Calculated properties

| Compound | System | Method | Remark | Result |
|---|---|---|---|---|
| Si3H8* + F* ⟶ SiH3SiH2SiH2* + HF* over the Si-terminated tetragonal-phase MoSi2(112) slab precovered with 14.5 F atoms per nm² | 1.24 nm² cell | optB88-vdW//rev-vdW-DF2 | the same calculation in rev-vdW-DF2 missed its lab check on clean surfaces' barriers; the layer has a lower arrangement that the search missed; the barrier may be far too high, as the path may not begin at the reactant's lowest pose; the surface itself rearranges; the layer rearranges into a higher form than its reference, and a lower one may exist; may include a further rebuilding of the surface | change in transition-state energy from the clean surface, with both energies relative to the gas 1.81 eV |
| baddeleyite-type hafnium oxide | complex formed by substitutional S on the O site and substitutional Sn on the Hf site, in its lowest form at each charge | DD-r2SCAN | not checked against measurements | algebraically smallest eigenvalue of Pij, the elastic dipole tensor, in the +2 charge state with EF at the valence-band edge (positive if the crystal expands) 2.5 eV; middle eigenvalue of the elastic dipole tensor, charge state +2, EF at the valence band maximum (positive for lattice expansion) 10.6 eV; highest principal component of the elastic dipole tensor, P_max (charge state +2, Fermi level at the valence band maximum, positive for expansion of the host) 17.8 eV |
| gas-phase reaction WCl5 + Si(OH)(NH2)3 → W(OSi(NH2)3)Cl4 + HCl | second reactant: a molecular model of a silanol on nitride; surface modeled: silicon nitride | PW6B95-D3(BJ)//ωB97X-D3(BJ) | not checked against measurements; the new group bends back onto the metal, which a surface may not allow; strong spin-orbit coupling is left out | ΔHr(T = 298 K) -103.7 kJ mol⁻¹ |
| In-Zn-O in the amorphous phase (In:Zn at. ratio 1:2) | Zn atom (neighbours O at 1.91, 1.98, 2.02 and 2.10 Å; nearest metal In at 2.91 Å; 2.51 Å from the defect) at an O vacancy (charge +2; the missing O was bonded to 1 In and 3 Zn; nearest metals Zn at 2.5 Å, In at 2.8 Å, Zn at 2.9 Å, Zn at 3.0 Å and Zn at 3.1 Å) | LAK ΔSCF on r2SCAN geometries | not checked against measurements; a learned potential made the glass; without the cell's charged background, about 0.2 eV higher per unit of positive charge | Zn 2p chemical shift in binding energy, referenced to the average of all Zn sites in the defect-free film 0.65 eV |